Calculated properties

## a-InGaZnO$_4$ (low density, 5.53 g/cc), O atom (bonded to 2 In and 1 Ga; 2.69 Å from the defect) at an O vacancy holding one H (charge +1; as H on metal; the missing O was bonded to 1 In, 1 Ga and 2 Zn; nearest metals Ga at 1.9 Å, Zn at 2.0 Å, In at 2.3 Å, Zn at 2.6 Å and Ga at 3.5 Å)
HSE06 on r²SCAN geometries results
remark: such values missed their lab check; a learned potential made the glass
¹⁷O QCC (C_Q): 4.79 MHz

## non-crystalline In–Ga–Zn oxide with [In]:[Ga]:[Zn] = 2:3:1, O atom (bonded to 2 In and 2 Ga; to 2 In and 1 Ga without the defect; 3.32 Å from the defect) at an O vacancy holding one H (charge -1; as H on metal; the missing O was bonded to 2 In, 1 Ga and 1 Zn; nearest metals In at 1.5 Å, In at 1.8 Å, In at 2.6 Å, In at 2.8 Å and Ga at 3.4 Å)
r²SCAN results
remark: such values missed their lab check; a learned potential made the glass; metals trap two of the electrons, and in HSE06 such forms are almost never as stable as charge +1
¹⁷O QCC (C_Q): -3.50 MHz
η$_Q$: 0.48